Computed values

PBEsol+D3 gives AgNO3 (silver(I) nitrate) (space group R3m) a mean electron effective mass of 0.80 m_e.
DFT (PBEsol) gives willemite-II silicon nitride a mean electron effective mass of 0.73 m_e. Experiment gives Si3N4 (amorphous) an electron mass of 0.5 m_e (film, approximate value).
DFT (PBEsol) predicts that Mg2Cd4BeSe7 (space group R3m) has a mean electron effective mass of 0.11 m_e.
LDA (VWN) predicts that Sr2TiN2F2 (space group I4/mmm) (external pressure of 10 GPa) (remark: doubtful: the gap is so narrow that the bands may be inverted) has a mean electron effective mass of 0.10 m_e.